{"formula": "RuSnMnO6", "sg": "P42nm", "xc": "r2SCAN", "average spin moment per Mn atom including induced moments [Bohr magnetons]": 2.95, "average spin moment per Ru atom including induced moments [Bohr magnetons]": 1.96}
{"formula": "YAg2F6", "sg": "C2/m", "xc": "r2SCAN", "average spin moment per Ag atom including induced moments [Bohr magnetons]": 0.50}